DFT results

Within LAK on r2SCAN geometries, a Ga atom (neighbours O at 1.83, 1.85 and 1.90 Å; H at 1.60 Å; nearest metal Zn at 3.13 Å; 1.6 Å from the defect) at an O vacancy holding one H (charge +1; as H on metal; the missing O was bonded to 2 In, 1 Ga and 1 Zn; nearest metals Ga at 1.8 Å, Zn at 2.0 Å, In at 2.5 Å, In at 3.1 Å and In at 3.7 Å) in amorphous InGaZnO4 of low density (5.24 g/cm³) (remark: such values missed their lab check; a learned potential made the glass) is found to have a quadrupole coupling C_Q of ⁷¹Ga of -19.1 MHz and a field-gradient asymmetry η of 0.79.